Computed values

Formula  Symmetry  Functional  Calculated Eg^dir [eV]
sodium trithiophosphate  Cmc21, no. 36  DFT (PBE)  2.78
ordered Hg0.5Cd0.5O  C2/m, no. 12  HSE06 hybrid DFT  1.95
TlLuZr2S6  P63/mcm, no. 193  HSE06 hybrid DFT  2.60
KAu3Se2  P-3m1, no. 164  HSE06 hybrid DFT  2.28